DFT results

amorphous In-Ga-Zn oxide (In:Ga:Zn = 3:1:2), O atom (bonded to 2 In and 1 Ga; 3.60 Å from the defect) at interstitial H (charge +1; as a hydroxyl; nearest metals Ga at 2.4 Å, In at 2.6 Å, In at 2.6 Å, Zn at 2.7 Å and In at 2.8 Å) by r2SCAN (remark: not checked against measurements; a learned potential made the glass; without the cell's charged background, about 0.2 eV higher per unit of positive charge; with the core hole its sign may differ) → O 1s binding energy shift without final-state effects, relative to the O average in the defect-free film 0.32 eV, defect-induced initial-state shift in the O 1s binding energy of the same atom 0.04 eV
wurtzite AlN with Mg on 12.5% of the cation sites and Mo on 4.17% of the cation sites, stress-free, one quasi-random Al40Mg6Mo2N48 cell, single domain by HSE06 (remark: the same calculation in r2SCAN+rVV10 missed its lab check) → 33 component of the piezoelectric strain tensor d 8.6 pm/V, 31 component of the piezoelectric strain tensor d -3.1 pm/V, 15 component of the piezoelectric strain tensor d -2.5 pm/V, d33,f with in-plane substrate clamping, along c 6.25 pm/V
gas-phase dissociative electron attachment e⁻ + MoCpCl(CO) → MoCl(CO) + Cp⁻ by B2GP-PLYP-D3(BJ)//ωB97X-D3(BJ) (remark: not checked against measurements) → thermodynamic energy threshold E_thr at 0 K 2.27 eV
bare anatase TiO2(101), ordered monolayer of the carboxylic acid C11H5F17O2 (R-COOH → RCOO* + H*, R = 1H,1H,2H,2H-perfluorodecyl, H* on a surface anion), 2.58 molecules per nm², 1 per cell by BEEF-vdW on rev-vdW-DF2 geometries (remark: this kind of calculation missed its lab check; such changes were mostly too negative) → work function change upon coating (vacuum level shift, no band bending) -0.51 eV
alpha-quartz silicon dioxide (space group P3221, #154), B-S pair (B_Si–S_O), charge -1, atom: Si with 3 O at 1.63 to 1.64 Å and 1 S at 2.04 Å, 2.0 Å from the defect by PBEsol ΔSCF on r2SCAN geometries (remark: such values missed their lab check; the frozen core may make Si's shifts 10 to 20% too large) → binding-energy shift of the Si 2p photoemission peak from its position in the defect-free material -1.63 eV
aqueous-phase scission of the tungsten–oxygen bond in WO2(OH)-OWO2OH (a molecular model for WO3) by the OH⁻ ion, with 4 extra water molecules treated explicitly, 1 mol L⁻¹ etchant, via hydrolysis by ωB97M-V/SMD//B3LYP-D4 (remark: this method missed its lab check; includes the metal's uptake of water; the metal may hold too few waters; forms with a further bridge, which can be much lower, were left out) → Gibbs energy change ΔG for forming the prereaction complex from the separated reactants at 25 °C -127.4 kJ mol⁻¹, ΔG(separated reactants → TS) at 25 °C for W–O rupture -72.4 kJ mol⁻¹, Gibbs free energy of the product complex relative to the separated reactants at 25 °C -80.6 kJ mol⁻¹
gaseous GaCl3(NH3), name: amminetrichlorogallium by binary-encounter-Bethe (BEB) theory on Hartree-Fock orbitals with an ωB97M-V threshold (remark: not checked against measurements) → total EI cross section (100 eV) 14.1 Å², total EI cross section (200 eV) 11.3 Å², total EI cross section (500 eV) 6.74 Å², total EI cross section (1000 eV) 4.15 Å²
single Al dopant replacing a host atom 1.8 Å under the Ir(100) surface by r2SCAN+rVV10 on rescaled rev-vdW-DF2 geometries (remark: the same calculation in rev-vdW-DF2 missed its lab check on pure metals; the real surface reconstructs, unlike this one) → substitutional formation energy E_form (Al supplied by solid aluminum, Ir removed to solid iridium) -1.69 eV, segregation energy relative to the equivalent site 3.8 Å below the surface (negative if this site is favored) -0.25 eV
ligand redistribution AlF3(g) + Si2H6(g) → AlHF2(g) + SiH3SiH2F(g) by CCSD(T)//ωB97X-D3(BJ) (remark: not checked against measurements) → ΔHr(T = 298 K) 52.5 kJ mol⁻¹
Zn and Hf co-doped wurtzite AlN (16.7% and 16.7% of cation sites, respectively), (0001) film, biaxial strain ε = +1%, one quasi-random cation arrangement in an Al32Zn8Hf8N48 cell by PBEsol (remark: the same calculation in r2SCAN+rVV10 missed its lab check) → basal-plane high-frequency permittivity ε∞,11, 3 ∥ c 5.55, high-frequency dielectric constant parallel to the c axis 5.84
zinc telluride (space group F-43m, #216), glide on (111) with slip vector 1/2[1-10], shuffle set, 2% biaxial tensile strain in the slip plane by PBEsol on r2SCAN geometries (remark: not checked against measurements) → unstable stacking energy, atoms relaxed only perpendicular to the fault plane 741 mJ/m²
Cr3Si-type Zr3Hg, r2SCAN lattice parameters and atomic positions by r2SCAN + spin-orbit coupling + Boltzmann transport with a constant mean free path (remark: the same calculation in r2SCAN missed its lab check) → Hall carrier density at 295 K from the absolute value of the average Hall coefficient 2.25 ×10²² cm⁻³, μ_Hall/ℓ (T = 295 K, MFP ℓ in nm) 1.66 cm²/Vs
hexagonal lanthana, O vacancy defect, charge -2, spin 1, on the O site with 4 La at a mean 2.39 Å, about C3v symmetry, nucleus: La with 7 O at 2.37 to 2.77 Å, 6.02 Å from the atom with the most spin by PBEsol on HSE06 geometries (remark: hardly checked against measurements for such a metal; the orbital term is left out, and may be large; the isotropic part lacks core polarization) → A_iso(¹³⁹La) -54.7 MHz, anisotropic ¹³⁹La hyperfine coupling constant b (A∥ = a + 2b) -4.83 MHz
monocation [Mg(OH)(H2O)5]⁺ in water solution, singlet octahedral complex by B3LYP-D4/C-PCM with no outer waters → Mg–OH distance 1.960 Å, r_min(Mg–O_water) 2.124 Å, longest Mg–water bond distance 2.129 Å
gas-phase dissociative electron attachment e⁻ + PGMEA → CH3CHOC(O)CH3 + CH2OMe⁻ (rearranged), parent molecule: 1-methoxy-2-propyl acetate by PBE0-D3(BJ)//ωB97X-D3(BJ) (remark: not checked against measurements) → thermodynamic energy threshold E_thr at 0 K 1.67 eV
the reaction MoOBr3* → MoOBr2* + Br* on Mo(111) by rev-vdW-DF2 (remark: this method missed its lab check) → activation energy from the adsorbed reactant 0.03 eV